Calculated properties

Calculations on rock-salt HfC [Fm-3m] (+3% biaxial strain in the (110) plane) with DFT (PBE) yield a wavenumber of the lowest-lying optical phonon at the Brillouin zone centre (negative if imaginary) of 352.2 cm^-1. With MACE-MPA-0 (machine-learned potential), we obtain for the copper zinc oxide Cu$_{2}$ZnO$_{4}$ [I4$_{1}$/amd] a wavenumber of the lowest-lying optical phonon at the Brillouin zone centre (negative if imaginary) of 82.21 cm^-1. With EAM (force field), we obtain for the Co-Pt-Ni compound Co$_{2}$PtNi [Cmmm] a wavenumber of the lowest-lying optical phonon at the Brillouin zone centre (negative if imaginary) of 98.90 cm^-1. Calculations on the La-Au-Al compound LaAu$_{3}$Al$_{7}$ [R-3c] with MACE-MPA-0 (machine-learned potential) yield a wavenumber of the lowest-lying optical phonon at the Brillouin zone centre (negative if imaginary) of 76.77 cm^-1. With SevenNet-0+D3(BJ) (machine-learned potential), we obtain for Mg$_{4}$SnSiO$_{8}$ [F-43m] a wavenumber of the lowest-lying optical phonon at the Brillouin zone centre (negative if imaginary) of 156.5 cm^-1. Calculations on a two-dimensional crystal of WAsBr (+2% biaxial strain in its plane) with DFT (r2SCAN) yield a wavenumber of the lowest-lying optical phonon at the Brillouin zone centre (negative if imaginary) of 136.0 cm^-1. Calculations on ZrSiO$_{4}$ [F-43m] with DFT (r2SCAN) yield a wavenumber of the lowest-lying optical phonon at the Brillouin zone centre (negative if imaginary) of 41.40 cm^-1. Calculations on Zn$_{2}$CuGeO$_{4}$ [R3m] with SevenNet-0 (machine-learned potential) yield a wavenumber of the lowest-lying optical phonon at the Brillouin zone centre (negative if imaginary) of 59.66 cm^-1. With MACE-MPA-0 (machine-learned potential), we obtain for the manganese cobalt antimonide MnCoSb$_{4}$ [P2/m] a wavenumber of the lowest-lying optical phonon at the Brillouin zone centre (negative if imaginary) of 91.66 cm^-1. Calculations on the hafnium tungsten oxide HfWO$_{5}$ [Pmma] with CHGNet 0.3.0 (machine-learned potential) yield a wavenumber of the lowest-lying optical phonon at the Brillouin zone centre (negative if imaginary) of -33.86 cm^-1. With r²SCAN+D3(BJ), we obtain for tetragonal perovskite KNbO$_{3}$ (+1.6% uniaxial strain along [100]) a wavenumber of the lowest-lying optical phonon at the Brillouin zone centre (negative if imaginary) of -224.1 cm^-1, an average ε$_{∞}$ of 5.235 and an orientationally averaged refractive index in the long-wavelength limit of 2.288. Experiment gives unstrained KNbO3 (Amm2) an electronic permittivity of 4.69 and a refractive index of 2.2 (single crystal, at 633 nm). Calculations on the Ir-Ni-Rh-Al compound Ir$_{2}$NiRhAl$_{8}$ [C222] with MACE-MPA-0 (machine-learned potential) yield a wavenumber of the lowest-lying optical phonon at the Brillouin zone centre (negative if imaginary) of 54.30 cm^-1. With rigid-ion Morse (force field), we obtain for SnGeO4 [P21/c] (+0.8% biaxial strain in the (001) plane) a wavenumber of the lowest-lying optical phonon at the Brillouin zone centre (negative if imaginary) of 82.55 cm^-1. With SevenNet-l3i5 (machine-learned potential), we obtain for Ga$_{2}$AlAsSb$_{2}$ [P3m1] a wavenumber of the lowest-lying optical phonon at the Brillouin zone centre (negative if imaginary) of 42.53 cm^-1. Calculations on the thallium lead iodide TlPbI$_{3}$ [Pm-3m] with rVV10 yield a wavenumber of the lowest-lying optical phonon at the Brillouin zone centre (negative if imaginary) of -38.86 cm^-1. Calculations on VNbCP [P-6m2] with PET-MAD-S 1.6 (machine-learned potential) yield a wavenumber of the lowest-lying optical phonon at the Brillouin zone centre (negative if imaginary) of 133.0 cm^-1. Calculations on PbSi$_{5}$Ge$_{6}$ [Pmm2] with PET-OMAD-S (machine-learned potential) yield a wavenumber of the lowest-lying optical phonon at the Brillouin zone centre (negative if imaginary) of 34.82 cm^-1. With DFT (r2SCAN), we obtain for GaBP2 [R3m] a wavenumber of the lowest-lying optical phonon at the Brillouin zone centre (negative if imaginary) of 135.8 cm^-1. With SevenNet-0 (machine-learned potential), we obtain for the calcium nickel vanadium oxide Ca$_{2}$NiVO$_{6}$ [P4/mmm] a wavenumber of the lowest-lying optical phonon at the Brillouin zone centre (negative if imaginary) of -206.7 cm^-1. With GFN1-xTB (tight binding), we obtain for Ga$_{2}$Al$_{3}$As$_{4}$P [R3m] a wavenumber of the lowest-lying optical phonon at the Brillouin zone centre (negative if imaginary) of 37.97 cm^-1. Calculations on alpha-SnO [P4/nmm] (+1.2% biaxial strain in the (001) plane) with PBE+D3(BJ) yield a wavenumber of the lowest-lying optical phonon at the Brillouin zone centre (negative if imaginary) of 108.8 cm^-1. With GFN1-xTB (tight binding), we obtain for zinc-blende SiGe [F-43m] (+2.4% biaxial strain in the (110) plane) a wavenumber of the lowest-lying optical phonon at the Brillouin zone centre (negative if imaginary) of 299.7 cm^-1. With PET-OMat-S (machine-learned potential), we obtain for YAlSc$_{8}$Ga$_{2}$N$_{12}$ [C2/m] a wavenumber of the lowest-lying optical phonon at the Brillouin zone centre (negative if imaginary) of 86.05 cm^-1. Calculations on rock-salt ZrC (+4.5% uniaxial strain along [001], other dimensions held) with PET-MAD-S 1.6 (machine-learned potential) yield a wavenumber of the lowest-lying optical phonon at the Brillouin zone centre (negative if imaginary) of 273.8 cm^-1.